Calculated properties

At the DFT-PBEsol level, a neutral missing Si atom (site 5 of 5) in tin silicide SnSi$_{5}$ [P3m1] (24 atoms/cell) shows a mean outward shift of the defect site's first shell of neighbours of -0.492 Å and a largest shift of a host atom of 1.361 Å.

At the DFT (LDA) level, a neutral missing Sb atom in β-Li$_{3}$Sb (32 atoms/cell) (remark: doubtful: the moment doesn't fit the electron count, so bands are partly filled on this k-mesh) shows a net spin moment of the cell of 0.776 μB and a largest spin moment on one atom of 0.018 μB.

At the PBE+D3(BJ) level, a Mo-for-W substitution (site 4 of 4) in ordered WS$_{1.25}$Te$_{0.75}$ [P3m1] (1/12 substitution) shows a lattice constant a of 3.270 Å, a lattice constant c of 25.44 Å, a mean distance from the doped site to its 6 nearest neighbours of 2.436 Å and a change in volume per atom of -0.048 %.

At the DFT-PBEsol level, a neutral Ge vacancy (site 1 of 2) in SiGe2N4 [P21/m] (28-atom cell) (remark: doubtful) shows a net spin moment of the cell of 3.998 μB.

At the MACE-MPA-0 (machine-learned potential) level, the (110) surface plane of CsCl-type AlRu (film thickness 8.5 Å) shows a surface energy of 2.3 J/m².

According to DFT-PBEsol, the (10-10) surface of In [P63/mmc] (11.6 Å film) has a density of states within about 0.2 eV of the Fermi level of 0.455 states/eV per atom.

According to DFT-PBEsol, a film with its surfaces parallel to the (111) planes of cobalt silicide CoSi$_{2}$ (approximately 9 Å thick, with Ti on the outermost Si sites) has a mean distance to the nearest neighbour of 2.292 Å, a height between the outermost atoms of 7.903 Å and a distance from a replaced site to the nearest atom of the rest of the film of 2.361 Å.

At the MS2 level, a 2D sheet of BP [P6$_{3}$/mmc] (number of layers: 3) shows an ionization potential of 5.2 eV.

According to DFT-PBEsol, a C-for-P substitution in K$_{4}$PCl [R-3m] (1/4 substitution) has a lattice constant a of 5.444 Å, a lattice constant c of 25.45 Å, a mean distance from the doped site to its 8 nearest neighbours of 3.087 Å and a change in volume per atom of -2.690 %.

At the optB86b-vdW level, the (001) surface plane of monoclinic InTaO$_{4}$ (film thickness 10.3 Å) shows an electron affinity of 4.1 eV.

According to PBE+D3(BJ), the scandium niobium selenide ScNbSe$_{4}$ [P2/m] has a lattice constant a of 5.888 Å, a lattice constant b of 3.571 Å, a lattice constant c of 6.320 Å, a density of 5.671 g/cm³, a mean distance to the nearest neighbour of 2.592 Å and a β of the conventional cell of 90.49 °.

At the RPBE level, a Sn-for-Ga substitution in ordered CuIn$_{0.5}$Ga$_{0.5}$O$_{2}$ [P-3m1] (1/4 substitution) (remark: doubtful: it includes the strain energy of another functional's geometry) shows a substitution energy of 1.2 eV.

According to DFT (LDA), a 2D sheet of hexagonal graphite (C) (number of layers: 3) has a cleavage energy of 0.1 J/m².

According to rSCAN, the (11-20) surface of GaAlN2 [R3m] (6.3 Å film) has an electron affinity of 3.7 eV.

According to DFT-PBE, an Al-for-Si substitution in WGeSi [I4mm] (1/9 substitution) (remark: doubtful: it includes the strain energy of another functional's geometry) has a substitution energy of -0.1 eV.

At the DFT-PBEsol level, the (010) surface plane of In$_{6}$As$_{5}$Sb [Cm] (film thickness 6.5 Å) shows a mean distance to the nearest neighbour of 2.643 Å, a distance between the film's outermost nuclei of 4.855 Å and a shortest distance between two atoms of 2.611 Å.

At the DFT-PBEsol level, a 2D sheet of tungsten molybdenum rhenium sulfide W$_{2}$MoReS$_{8}$ [Pm] (1L) shows a density of states within about 0.2 eV of the Fermi level of 0.526 states/eV per atom.

At the DFT-PBEsol level, ordered LiTa$_{0.5}$Nb$_{0.5}$O$_{3}$ [R3] shows a volume of 11 Å³ per atom.

According to DFT-PBE, the (11-20) surface plane of alpha-Bi (film thickness 4.6 Å) has a mean distance to the nearest neighbour of 3.071 Å, a distance between the film's outermost nuclei of 1.925 Å and a shortest distance between two atoms of 3.071 Å.

At the DFT (LDA) level, NbNBr [P3m1] shows a volume of 17 Å³ per atom.

According to DFT-PBEsol, LiAg$_{7}$ intermetallic [Fm-3m] has a density of states within about 0.4 eV of the Fermi level of 0.277 states/eV per atom.

According to PET-OMat-S (machine-learned potential), cubic AlN [F-43m] has a shear modulus (Hill average) of 125.3 GPa, a Young's modulus (Hill average) of 308.1 GPa, an elastic constant C11 of 289.4 GPa, an elastic constant C12 of 140.2 GPa, an elastic constant C44 of 177.3 GPa and a Poisson's ratio (Hill average) of 0.230. Experiment gives AlN (P63mc) a shear modulus of 127 GPa (typical polycrystalline ceramic, density 3.23 g/cm3), a Young's modulus of 310 GPa (ceramic, 99.8% purity) and a Poisson's ratio of 0.25 (ceramic, hot-pressed).

According to DFT-PBEsol, a 2D sheet of HfSn$_{2}$TeS$_{4}$Se has a density of states within about 0.4 eV of the Fermi level of 0.164 states/eV per atom and an energy of mixing from HfSn2S5Se and HfSn2Te5Se as such sheets of 3.435 meV/atom.

According to r²SCAN+rVV10, a Cl-for-S substitution in ordered MgSe$_{0.75}$S$_{0.25}$ [Pm-3m] (1/4 substitution) (remark: doubtful: it includes the strain energy of another functional's geometry) has a substitution energy of 1.2 eV.

At the DFT-PBEsol level, a neutral missing Hf atom (site 2 of 2) in Hf$_{3}$CN$_{2}$ [C2/m] (30-atom cell, μ$_{i}$ = μ$_{i}$(pure element)) shows a formation energy of 4.3 eV.

According to DFT (LDA), the (110) surface of CoCuAl2 [P4/mmm] (8.1 Å film) has a density of states within about 0.2 eV of the Fermi level of 0.563 states/eV per atom and a largest spin moment on one atom of 0.000 μB.

At the DFT-PBEsol level, the (010) surface plane of TaNSe [P2$_{1}$/c] (film thickness 8.6 Å) shows an electron affinity of 5.9 eV.

At the DFT-PBEsol level, the (100) surface plane of Ni$_{3}$Fe intermetallic [I4/mmm] (film thickness 5.3 Å) shows a density of states within about 0.2 eV of the Fermi level of 1.244 states/eV per atom, a spin polarisation near the Fermi level of -71.64 % and a largest spin moment on one atom of 3.094 μB.

At the DFT-PBE level, AlB$_{5}$P$_{5}$N [P31m] shows a formation energy of -0.3 eV per atom.

According to DFT-PBE, an In-for-Pb substitution in SiPb [P6$_{3}$mc] (1/18 substitution) has a density of states within about 0.4 eV of the Fermi level of 0.143 states/eV per atom.

At the DFT-r2SCAN level, the (110) surface plane of magnesium silicide Mg$_{2}$Si [Fm-3m] (film thickness 4.5 Å) shows an ionization potential of 3.9 eV.

According to DFT-PBEsol, a neutral Al vacancy in B2 CoAl [Pm-3m] (32-atom cell) has a density of states within about 0.4 eV of the Fermi level of 0.411 states/eV per atom.